| Compound | Space group | Case | Method | Lattice parameter a [angstrom] | Lattice parameter c [angstrom] | Average distance from the impurity site to the 4 nearest atoms [angstrom] | Change in cell volume per atom [%] |
|---|---|---|---|---|---|---|---|
| wurtzite AlN | P63mc | Li substituting for Al, 1 in 36 | r²SCAN | 3.113 | 4.982 | 2.057 | 0.490 |